Calculations on a substitutional Co dopant in diamond cubic Si (in its lowest form at each charge) with HSE06 yield a formation energy relative to the unstrained crystal at -1.5% hydrostatic volume strain, charge -1, Fermi energy at the valence band edge of -21 meV, a formation energy relative to the unstrained crystal at +1.5% hydrostatic volume strain, charge -1, Fermi energy at the valence band edge of 14 meV, a formation energy shift for q = -1 at EF = EV under -2% in-plane biaxial strain on (001), energetically preferred orientation of -258 meV, a formation energy shift for q = -1 at EF = EV under +2% in-plane biaxial strain on (001), energetically preferred orientation of -322 meV, a formation enthalpy change of the defect in charge state -1 with uniaxial loading along [110] to -1% strain, preferred orientation, Fermi energy at the valence-band edge of -144 meV and a formation enthalpy change of the defect in charge state -1 with uniaxial loading along [110] to +1% strain, preferred orientation, Fermi energy at the valence-band edge of -74 meV. With HSE06, we obtain for Ru on Al's site in alpha-Al2O3 in R-3c (in its lowest form at each charge) (remark: the supercell may bias an open shell's anisotropy; not checked against measurements) a ΔE^f (q = 0, hydrostatic, ΔV/V0 = -1.5%) of 155 meV, a ΔE^f (q = 0, hydrostatic, ΔV/V0 = +1.5%) of -148 meV, a strain-induced shift in formation energy under -2% in-plane biaxial strain on (001), charge state q = 0 of 312 meV, a strain-induced shift in formation energy under +2% in-plane biaxial strain on (001), charge state q = 0 of -318 meV, a formation enthalpy change of the defect in charge state 0 with uniaxial loading along [100] to -1% strain, preferred orientation of 55 meV and a formation enthalpy change of the defect in charge state 0 with uniaxial loading along [100] to +1% strain, preferred orientation of -56 meV. Calculations on interstitial W in 4H-SiC in P63mc (in its lowest form at each charge) with HSE06 (remark: not checked against measurements) yield a formation energy relative to the unstrained crystal at -1.5% hydrostatic volume strain, charge +1, Fermi energy at the valence band edge of 333 meV, a formation energy relative to the unstrained crystal at +1.5% hydrostatic volume strain, charge +1, Fermi energy at the valence band edge of -320 meV, a change in defect formation energy at -2% biaxial strain in the (001) plane for charge state +1, with the Fermi level at the VBM of 1106 meV, a change in defect formation energy at +2% biaxial strain in the (001) plane for charge state +1, with the Fermi level at the VBM of -890 meV, a formation enthalpy change of the defect in charge state +1 with uniaxial loading along [100] to -1% strain, preferred orientation, Fermi energy at the valence-band edge of 267 meV and a formation enthalpy change of the defect in charge state +1 with uniaxial loading along [100] to +1% strain, preferred orientation, Fermi energy at the valence-band edge of -164 meV. Calculations on Zn on Ga's site in β-Ga2O3 in C2/m (in its lowest form at each charge) with HSE06 (remark: the supercell may bias an open shell's anisotropy; not checked against measurements) yield a formation energy relative to the unstrained crystal at -1.5% hydrostatic volume strain, charge +1, Fermi energy at the valence band edge of 102 meV, a formation energy relative to the unstrained crystal at +1.5% hydrostatic volume strain, charge +1, Fermi energy at the valence band edge of -102 meV, a change in defect formation energy at -2% biaxial strain in the (001) plane for charge state +1, with the Fermi level at the VBM of 295 meV, a change in defect formation energy at +2% biaxial strain in the (001) plane for charge state +1, with the Fermi level at the VBM of -272 meV, a formation energy change ΔE_form at the VBM for defect charge +1 (uniaxial stress ∥ [100], -1% strain) of 92 meV and a formation energy change ΔE_form at the VBM for defect charge +1 (uniaxial stress ∥ [100], +1% strain) of -94 meV. Calculations on a vacancy of Zn next to interstitial H in InGaZnO4 in P2/m (with its cations ordered, in its lowest form at each charge) with HSE06 (remark: not checked against measurements) yield a formation energy relative to the unstrained crystal at -1.5% hydrostatic volume strain, charge -1, Fermi energy at the valence band edge of -60 meV, a formation energy relative to the unstrained crystal at +1.5% hydrostatic volume strain, charge -1, Fermi energy at the valence band edge of 36 meV, a change in defect formation energy at -2% biaxial strain in the (001) plane for charge state -1, with the Fermi level at the VBM of 206 meV, a change in defect formation energy at +2% biaxial strain in the (001) plane for charge state -1, with the Fermi level at the VBM of -248 meV, a formation energy change ΔE_form at the VBM for defect charge -1 (uniaxial stress ∥ [100], -1% strain) of 33 meV and a formation energy change ΔE_form at the VBM for defect charge -1 (uniaxial stress ∥ [100], +1% strain) of -36 meV. Calculations on Al substituting for Zn in zincite (ZnO) (in its lowest form at each charge) with HSE06 (remark: not checked against measurements) yield a formation energy relative to the unstrained crystal at -1.5% hydrostatic volume strain, charge +1, Fermi energy at the valence band edge of -33 meV, a formation energy relative to the unstrained crystal at +1.5% hydrostatic volume strain, charge +1, Fermi energy at the valence band edge of 30 meV, a change in defect formation energy at -2% biaxial strain in the (001) plane for charge state +1, with the Fermi level at the VBM of -14 meV, a change in defect formation energy at +2% biaxial strain in the (001) plane for charge state +1, with the Fermi level at the VBM of 17 meV, a formation energy change ΔE_form at the VBM for defect charge +1 (uniaxial stress ∥ [100], -1% strain) of 15 meV and a formation energy change ΔE_form at the VBM for defect charge +1 (uniaxial stress ∥ [100], +1% strain) of 19 meV. Calculations on Sn substituting for Al in w-AlN (in its lowest form at each charge) with HSE06 (remark: not checked against measurements) yield a formation energy relative to the unstrained crystal at -1.5% hydrostatic volume strain, charge +1, Fermi energy at the valence band edge of 154 meV, a formation energy relative to the unstrained crystal at +1.5% hydrostatic volume strain, charge +1, Fermi energy at the valence band edge of -147 meV, a change in defect formation energy at -2% biaxial strain in the (001) plane for charge state +1, with the Fermi level at the VBM of 114 meV, a change in defect formation energy at +2% biaxial strain in the (001) plane for charge state +1, with the Fermi level at the VBM of -90 meV, a formation energy change ΔE_form at the VBM for defect charge +1 (uniaxial stress ∥ [100], -1% strain) of 14 meV and a formation energy change ΔE_form at the VBM for defect charge +1 (uniaxial stress ∥ [100], +1% strain) of -16 meV. With HSE06, we obtain for Pd substituting for Zr in m-ZrO2 (in its lowest form at each charge) (remark: not checked against measurements) a formation energy relative to the unstrained crystal at -1.5% hydrostatic volume strain, charge -2, Fermi energy at the valence band edge of 85 meV, a formation energy relative to the unstrained crystal at +1.5% hydrostatic volume strain, charge -2, Fermi energy at the valence band edge of -81 meV, a change in defect formation energy at -2% biaxial strain in the (001) plane for charge state -2, with the Fermi level at the VBM of 534 meV, a change in defect formation energy at +2% biaxial strain in the (001) plane for charge state -2, with the Fermi level at the VBM of -366 meV, a formation energy change ΔE_form at the VBM for defect charge -2 (uniaxial stress ∥ [100], -1% strain) of 64 meV and a formation energy change ΔE_form at the VBM for defect charge -2 (uniaxial stress ∥ [100], +1% strain) of -75 meV. With PBEsol, we obtain for Pd substituting for Ti in rock-salt TiC (remark: not checked against measurements) a formation energy relative to the unstrained crystal at -1.5% hydrostatic volume strain of 24 meV, a formation energy relative to the unstrained crystal at +1.5% hydrostatic volume strain of -22 meV, a strain-induced change in formation energy, (001) biaxial strain of -2% of 60 meV, a strain-induced change in formation energy, (001) biaxial strain of +2% of -38 meV, a strain-induced shift in formation energy, uniaxial stress along [100], ε = -1% of 12 meV and a strain-induced shift in formation energy, uniaxial stress along [100], ε = +1% of -8 meV. Calculations on Fe substituting for Si in alpha-quartz SiO2 (in its lowest form at each charge) with HSE06 (remark: the supercell may bias an open shell's anisotropy; not checked against measurements) yield a formation energy relative to the unstrained crystal at -1.5% hydrostatic volume strain, charge -1, Fermi energy at the valence band edge of 44 meV, a formation energy relative to the unstrained crystal at +1.5% hydrostatic volume strain, charge -1, Fermi energy at the valence band edge of -44 meV, a change in defect formation energy at -2% biaxial strain in the (001) plane for charge state -1, with the Fermi level at the VBM of 125 meV, a change in defect formation energy at +2% biaxial strain in the (001) plane for charge state -1, with the Fermi level at the VBM of -135 meV, a formation enthalpy change of the defect in charge state -1 with uniaxial loading along [100] to -1% strain, preferred orientation, Fermi energy at the valence-band edge of 5 meV and a formation enthalpy change of the defect in charge state -1 with uniaxial loading along [100] to +1% strain, preferred orientation, Fermi energy at the valence-band edge of -57 meV. Calculations on Ge substituting for N in wurtzite GaN (in its lowest form at each charge) with HSE06 (remark: not checked against measurements) yield a formation energy relative to the unstrained crystal at -1.5% hydrostatic volume strain, charge -1, Fermi energy at the valence band edge of 369 meV, a formation energy relative to the unstrained crystal at +1.5% hydrostatic volume strain, charge -1, Fermi energy at the valence band edge of -362 meV, a change in defect formation energy at -2% biaxial strain in the (001) plane for charge state -1, with the Fermi level at the VBM of 657 meV, a change in defect formation energy at +2% biaxial strain in the (001) plane for charge state -1, with the Fermi level at the VBM of -796 meV, a formation enthalpy change of the defect in charge state -1 with uniaxial loading along [100] to -1% strain, preferred orientation, Fermi energy at the valence-band edge of 73 meV and a formation enthalpy change of the defect in charge state -1 with uniaxial loading along [100] to +1% strain, preferred orientation, Fermi energy at the valence-band edge of -150 meV. With PBEsol, we obtain for a vacancy in Pt in Fm-3m, cubic (remark: this method missed its lab check) a formation energy relative to the unstrained crystal at -1.5% hydrostatic volume strain of -188 meV, a formation energy relative to the unstrained crystal at +1.5% hydrostatic volume strain of 170 meV, a strain-induced change in formation energy, (111) biaxial strain of -2% of -202 meV, a strain-induced change in formation energy, (111) biaxial strain of +2% of 175 meV, a strain-induced shift in formation energy, uniaxial stress along [100], ε = -1% of -22 meV and a strain-induced shift in formation energy, uniaxial stress along [100], ε = +1% of 19 meV. Calculations on Cr substituting for Si in zinc-blende Si0.5Ge0.5 (an ordered alloy, in its lowest form at each charge) with HSE06 (remark: not checked against measurements) yield a ΔE^f (q = 0, hydrostatic, ΔV/V0 = -1.5%) of 44 meV, a ΔE^f (q = 0, hydrostatic, ΔV/V0 = +1.5%) of -45 meV, a change in defect formation energy at -2% biaxial strain in the (001) plane, most favorable orientation, charge state 0 of 48 meV, a change in defect formation energy at +2% biaxial strain in the (001) plane, most favorable orientation, charge state 0 of -101 meV, a formation enthalpy change of the defect in charge state 0 with uniaxial loading along [110] to -1% strain, preferred orientation of 15 meV and a formation enthalpy change of the defect in charge state 0 with uniaxial loading along [110] to +1% strain, preferred orientation of -22 meV. Calculations on a substitutional Y dopant in Ni in Fm-3m, cubic with RPBE (remark: this method missed its lab check) yield a formation energy relative to the unstrained crystal at -1.5% hydrostatic volume strain of 244 meV, a formation energy relative to the unstrained crystal at +1.5% hydrostatic volume strain of -237 meV, a strain-induced change in formation energy, (111) biaxial strain of -2% of 463 meV, a strain-induced change in formation energy, (111) biaxial strain of +2% of -450 meV, a strain-induced shift in formation energy, uniaxial stress along [100], ε = -1% of 45 meV and a strain-induced shift in formation energy, uniaxial stress along [100], ε = +1% of -47 meV. Calculations on Ni on Rh's site in Rh in Fm-3m with PBEsol (remark: this method missed its lab check) yield a formation energy relative to the unstrained crystal at -1.5% hydrostatic volume strain of -74 meV, a formation energy relative to the unstrained crystal at +1.5% hydrostatic volume strain of 68 meV, a strain-induced change in formation energy, (111) biaxial strain of -2% of -171 meV, a strain-induced change in formation energy, (111) biaxial strain of +2% of 109 meV, a strain-induced shift in formation energy, uniaxial stress along [100], ε = -1% of -21 meV and a strain-induced shift in formation energy, uniaxial stress along [100], ε = +1% of 16 meV. With HSE06, we obtain for an interstitial Rh atom in beta-Si3N4 (in its lowest form at each charge) (remark: the supercell may bias an open shell's anisotropy; not checked against measurements) a ΔE^f (q = 0, hydrostatic, ΔV/V0 = -1.5%) of 73 meV, a ΔE^f (q = 0, hydrostatic, ΔV/V0 = +1.5%) of -71 meV, a strain-induced shift in formation energy under -2% in-plane biaxial strain on (001), charge state q = 0 of 113 meV, a strain-induced shift in formation energy under +2% in-plane biaxial strain on (001), charge state q = 0 of -86 meV and a formation enthalpy change of the defect in charge state 0 with uniaxial loading along [100] to +1% strain, preferred orientation of -49 meV. With HSE06, we obtain for a Ga interstitial in zinc-blende GaP (in its lowest form at each charge) (remark: not checked against measurements) a formation energy relative to the unstrained crystal at -1.5% hydrostatic volume strain, charge +2, Fermi energy at the valence band edge of 186 meV, a formation energy relative to the unstrained crystal at +1.5% hydrostatic volume strain, charge +2, Fermi energy at the valence band edge of -180 meV, a change in defect formation energy at -2% biaxial strain in the (001) plane for charge state +2, with the Fermi level at the VBM of 440 meV, a change in defect formation energy at +2% biaxial strain in the (001) plane for charge state +2, with the Fermi level at the VBM of -7 meV, a formation energy change ΔE_form at the VBM for defect charge +2 (uniaxial stress ∥ [110], -1% strain) of 187 meV and a formation energy change ΔE_form at the VBM for defect charge +2 (uniaxial stress ∥ [110], +1% strain) of -2 meV. Calculations on the vacancy–H complex (V_Ga–H_i) in CuAu-I ordered In0.5Ga0.5As in P-4m2, tetragonal (an ordered alloy, in its lowest form at each charge) with HSE06 (remark: not checked against measurements) yield a formation energy relative to the unstrained crystal at -1.5% hydrostatic volume strain, charge -2, Fermi energy at the valence band edge of -47 meV, a formation energy relative to the unstrained crystal at +1.5% hydrostatic volume strain, charge -2, Fermi energy at the valence band edge of 30 meV, a change in defect formation energy at -2% biaxial strain in the (001) plane for charge state -2, with the Fermi level at the VBM of -177 meV, a change in defect formation energy at +2% biaxial strain in the (001) plane for charge state -2, with the Fermi level at the VBM of 4 meV, a formation enthalpy change of the defect in charge state -2 with uniaxial loading along the tetragonal-cell [100] direction to -1% strain, preferred orientation, Fermi energy at the valence-band edge of -114 meV and a formation enthalpy change of the defect in charge state -2 with uniaxial loading along the tetragonal-cell [100] direction to +1% strain, preferred orientation, Fermi energy at the valence-band edge of -47 meV. With HSE06, we obtain for Sc substituting for Ti in anatase TiO2 in I41/amd, tetragonal (in its lowest form at each charge) (remark: not checked against measurements) a formation energy relative to the unstrained crystal at -1.5% hydrostatic volume strain, charge -1, Fermi energy at the valence band edge of 123 meV, a change in defect formation energy at -2% biaxial strain in the (001) plane for charge state -1, with the Fermi level at the VBM of 251 meV and a formation energy change ΔE_form at the VBM for defect charge -1 (uniaxial stress ∥ [100], -1% strain) of 53 meV. With HSE06, we obtain for W substituting for Hf in ferroelectric orthorhombic HfO2 (in its lowest form at each charge) (remark: not checked against measurements) a formation energy relative to the unstrained crystal at -1.5% hydrostatic volume strain, charge +2, Fermi energy at the valence band edge of -89 meV, a formation energy relative to the unstrained crystal at +1.5% hydrostatic volume strain, charge +2, Fermi energy at the valence band edge of 58 meV, a change in defect formation energy at -2% biaxial strain in the (001) plane for charge state +2, with the Fermi level at the VBM of -116 meV, a formation energy change ΔE_form at the VBM for defect charge +2 (uniaxial stress ∥ [100], -1% strain) of 40 meV and a formation energy change ΔE_form at the VBM for defect charge +2 (uniaxial stress ∥ [100], +1% strain) of -55 meV. Calculations on a substitutional Cd dopant in hexagonal close-packed Ru with PBEsol (remark: this method missed its lab check) yield a formation energy relative to the unstrained crystal at -1.5% hydrostatic volume strain of 149 meV, a formation energy relative to the unstrained crystal at +1.5% hydrostatic volume strain of -150 meV, a strain-induced change in formation energy, (001) biaxial strain of -2% of 209 meV, a strain-induced change in formation energy, (001) biaxial strain of +2% of -219 meV, a strain-induced shift in formation energy, uniaxial stress along [100], ε = -1% of 35 meV and a strain-induced shift in formation energy, uniaxial stress along [100], ε = +1% of -42 meV. With HSE06, we obtain for the C–H complex (C_Ge–H_i) in diamond-cubic Ge in Fd-3m, cubic (in its lowest form at each charge) a ΔE^f (q = 0, hydrostatic, ΔV/V0 = -1.5%) of -74 meV, a ΔE^f (q = 0, hydrostatic, ΔV/V0 = +1.5%) of 69 meV, a change in defect formation energy at -2% biaxial strain in the (001) plane, most favorable orientation, charge state 0 of -151 meV, a change in defect formation energy at +2% biaxial strain in the (001) plane, most favorable orientation, charge state 0 of 101 meV, a formation enthalpy change of the defect in charge state 0 with uniaxial loading along [110] to -1% strain, preferred orientation of -85 meV and a formation enthalpy change of the defect in charge state 0 with uniaxial loading along [110] to +1% strain, preferred orientation of -27 meV. With PBEsol, we obtain for vanadium substituting for Ta in theta-TaN (remark: a doubtful electronic state; not checked against measurements) a formation energy relative to the unstrained crystal at -1.5% hydrostatic volume strain of -133 meV, a formation energy relative to the unstrained crystal at +1.5% hydrostatic volume strain of 125 meV, a strain-induced change in formation energy, (001) biaxial strain of -2% of -259 meV, a strain-induced change in formation energy, (001) biaxial strain of +2% of 202 meV, a strain-induced shift in formation energy, uniaxial stress along [100], ε = -1% of -43 meV and a strain-induced shift in formation energy, uniaxial stress along [100], ε = +1% of 38 meV. With HSE06, we obtain for an interstitial H atom in cubic AlAs (in its lowest form at each charge) (remark: not checked against measurements) a formation energy relative to the unstrained crystal at -1.5% hydrostatic volume strain, charge +1, Fermi energy at the valence band edge of 76 meV, a formation energy relative to the unstrained crystal at +1.5% hydrostatic volume strain, charge +1, Fermi energy at the valence band edge of -75 meV, a formation energy shift for q = +1 at EF = EV under +2% in-plane biaxial strain on (001), energetically preferred orientation of 12 meV, a formation enthalpy change of the defect in charge state +1 with uniaxial loading along [110] to -1% strain, preferred orientation, Fermi energy at the valence-band edge of 76 meV and a formation enthalpy change of the defect in charge state +1 with uniaxial loading along [110] to +1% strain, preferred orientation, Fermi energy at the valence-band edge of -9 meV.